Al6InCd2Sr3Sb3 (P31m, No. 157) / PBE+rVV10L (remark: doubtful: it includes the strain energy of another functional's geometry) / mixing energy relative to SrInAl2Sb and SrCdAl2Sb in the P3m1 structure: 3.951 meV atom⁻¹